DFT results

lead zirconium titanium oxide (Pb3ZrTi2O9) [Pm, monoclinic], Va_Pb[0] defect (6-fold site), 30-atom simulation cell, with respect to the elemental phases by revPBE (remark: doubtful: it includes the strain energy of another functional's geometry) -> formation energy 3.14 eV